With HSE06, we obtain for the (10-11) Pt6Ga8Ge surface (#148) (slab thickness = 11.8 Å) a vacuum work function of 4.7 eV.

With PBEsol+SOC, we obtain for CoNi (P-6m2) an electronic DOS in a window of about ±0.2 eV centered on the Fermi energy of 1.019 states/eV per atom, a maximum atom-resolved spin moment of 1.655 Bohr magnetons and a largest magnitude of the atomic orbital moment μ_L of 0.066 Bohr magnetons. In the lab, CoNi (Fm-3m) shows an ordered moment of 1.8 μB (for Co, neutron diffraction).

Calculations on a W atom occupying a Ta lattice site (WTa) in K3ScTa2O9 (#164) (site fraction 1/6) with vdW-DF3-opt2 (remark: doubtful: it includes the strain energy of another functional's geometry) yield a substitution energy E_sub of 0.3 eV.

With HSE06, we obtain for a Cl atom occupying a Se lattice site (ClSe) in a sheet of gallium selenide (GaSe) (site fraction 1/18) (remark: doubtful: the k-mesh, or the interpolation on it, may be too coarse) a vacuum work function of 3.9 eV.

Calculations on a Rb atom occupying a Cs lattice site (Rb_Cs) in Cs2VCl4Br2 (#139) (site fraction 1/8) with r²SCAN yield an electronic DOS in a window of about ±0.4 eV centered on the Fermi energy of 0.159 states/eV per atom, an electron spin polarization in an energy window around E_F of 98.26 %, a net μ_spin per cell of 4 Bohr magnetons and a maximum atom-resolved spin moment of 1.007 Bohr magnetons.

Calculations on the (11-20) Hf3NbC2Si2 surface (#156) (slab thickness = 8.0 Å) with PET-OMat-S (machine-learned potential) yield a specific surface energy of 2.0 J m-2.

With LDA, we obtain for the (0 0 1) RbAgS3 surface (#15) (slab thickness = 7.0 Å) an ionisation energy of 4.3 eV.

Calculations on the (010) surface of NiCu2Al2 (Cm) (3.5 Å film) with r²SCAN (remark: doubtful) yield an electronic DOS in a window of about ±0.2 eV centered on the Fermi energy of 0.334 states/eV per atom.